{"compound": "trigonal NiSbAsO₆", "space_group": "P3̄1c", "method": "r2SCAN+U", "one-dimensional r.m.s. amplitude of vibration of nickel atoms at 0 K [Å]": 0.041, "one-dimensional r.m.s. amplitude of vibration of antimony atoms at 0 K [Å]": 0.029, "one-dimensional r.m.s. amplitude of vibration of arsenic atoms at 0 K [Å]": 0.032, "one-dimensional r.m.s. amplitude of vibration of oxygen atoms at 0 K [Å]": 0.050}